{"formula": "amorphous SiO2 with 4.1 OH per 100 Å² of surface", "case": "reaction O-[C4H12NSi]* + CoCp2 → O-Co(C5H5)* + [C4H12NSi]C5H5 (CoCp2 = bis(cyclopentadienyl)cobalt) at a full inhibitor layer of bis(dimethylamino)dimethylsilane (bound by SiMe2(NMe2)2 + H* → SiC4H12N* + C2H7N; 2.1 per nm²), at a gas pressure of 10 Pa, in a 1.45 nm² simulation cell", "xc": "transition-state theory on optB88-vdW//r2SCAN+rVV10", "remark": "not checked against measurements; from a constrained structure, not a true saddle; its electronic state is in doubt; one patch of a glass that a learned potential made; the final products' energy is unknown; the slab has a lower form; with estimated vibrations", "log10 of the net rate per site in s⁻¹ at 150 °C, ignoring competing reactions": -42.8, "log10 of the net rate per site in s⁻¹ at 250 °C, ignoring competing reactions": -34.8, "log10 of the net rate per site in s⁻¹ at 350 °C, ignoring competing reactions": -29.3}
{"formula": "amorphous Si3N4 with 4.3 NH2 and 4.3 NH per nm²", "case": "reaction [C2H3O2]* + HfCpCl3 → Cl* + [C2H3O2]Hf(C5H5)Cl2 (HfCpCl3 = trichloro(cyclopentadienyl)hafnium) at a full inhibitor layer of acetic acid (bound by AcOH + NH2* → C2H3O2* + NH3; 4.3 per nm²), less one molecule per cell,, 1.16 nm² cell, gas at 10 Pa", "xc": "transition-state theory on r2SCAN+rVV10", "remark": "not checked against measurements; its edge-sharing tetrahedra may be unusually reactive; one patch of a glass that a learned potential made; the slab has a lower form; with estimated vibrations", "log10 of the net rate per site in s⁻¹ at 150 °C, ignoring competing reactions": -12.4, "log10 of the net rate per site in s⁻¹ at 250 °C, ignoring competing reactions": -8.9, "log10 of the net rate per site in s⁻¹ at 350 °C, ignoring competing reactions": -7.9}
{"formula": "clean Ru(0001)", "case": "reaction Ta(NMe2)5 → Ta(NMe2)4* + NMe2* (Ta(NMe2)5 = pentakis(dimethylamido)tantalum) at a full inhibitor layer of (dimethylamino)trimethylsilane (bound by SiMe3(NMe2) → SiC5H14N* + ½ H2; 1.9 per nm²), at a gas pressure of 10 Pa, in a 1.57 nm² simulation cell", "xc": "transition-state theory on optB88-vdW//r2SCAN+rVV10", "remark": "not checked against measurements; a product has no bond to the surface, and might desorb; the inhibitors move aside, over an unknown barrier; the product can fall back, so it assumes a further step that takes 1 s; with estimated vibrations", "log10 of the net rate per site in s⁻¹ at 150 °C, ignoring competing reactions": -25.4, "log10 of the net rate per site in s⁻¹ at 250 °C, ignoring competing reactions": -21.9, "log10 of the net rate per site in s⁻¹ at 350 °C, ignoring competing reactions": -19.6}
{"formula": "clean W(110)", "case": "reaction MoO2Cl2 → MoO2Cl* + Cl* at a full inhibitor layer of acetic acid (bound by AcOH → C2H3O2* + ½ H2; 7.4 per nm²), less one molecule per cell,, at a gas pressure of 10 Pa, in a 1.48 nm² simulation cell", "xc": "transition-state theory on rev-vdW-DF2//r2SCAN+rVV10", "remark": "not checked against measurements; a product has no bond to the surface, and might desorb; an unconfirmed saddle; the inhibitors move aside, over an unknown barrier; the product can fall back, so it assumes a further step that takes 1 s; with estimated vibrations", "log10 of the net rate per site in s⁻¹ at 250 °C, ignoring competing reactions": -19.7, "log10 of the net rate per site in s⁻¹ at 400 °C, ignoring competing reactions": -18.5, "log10 of the net rate per site in s⁻¹ at 550 °C, ignoring competing reactions": -17.7}
{"formula": "amorphous Al2O3 with 7.2 OH per 100 Å² of surface", "case": "reaction Hf(NEtMe)4 → HfC12H32N4(H)* (in which the surface's O-H bond parts, with what it took from the surface in brackets; Hf(NEtMe)4 = tetrakis(ethylmethylamido)hafnium), at a gas pressure of 10 Pa, in a 2.22 nm² simulation cell", "xc": "transition-state theory on r2SCAN+rVV10", "remark": "this method missed its lab check on sticking probabilities; includes a surface proton's move; no saddle was found; one patch of a glass that a learned potential made; the product can fall back, so it assumes a further step that takes 1 s; the slab has a lower form", "log10 of the net rate per site in s⁻¹ at 150 °C, ignoring competing reactions": 4.1, "log10 of the net rate per site in s⁻¹ at 250 °C, ignoring competing reactions": 3.9, "log10 of the net rate per site in s⁻¹ at 350 °C, ignoring competing reactions": 0.8, "log10 of the net rate per site in s⁻¹ at 450 °C, ignoring competing reactions": -1.7}
{"formula": "amorphous HfO2 with 6.7 OH per 100 Å² of surface", "case": "reaction MoO2Cl2 → MoO2Cl* + Cl* at a full inhibitor layer of trimethoxy(propyl)silane (bound by Si(nPr)(OMe)3 + H* → SiC5H13O2* + CH4O; 2.5 per nm²), less one molecule per cell,, at a gas pressure of 10 Pa, in a 1.19 nm² simulation cell", "xc": "transition-state theory on ωB97M-V//r2SCAN+rVV10", "remark": "not checked against measurements; from a constrained structure, not a true saddle; one patch of a glass that a learned potential made; the product can fall back, so it assumes a further step that takes 1 s; with estimated vibrations", "log10 of the net rate per site in s⁻¹ at 250 °C, ignoring competing reactions": -1.2, "log10 of the net rate per site in s⁻¹ at 400 °C, ignoring competing reactions": -2.7, "log10 of the net rate per site in s⁻¹ at 550 °C, ignoring competing reactions": -4.7}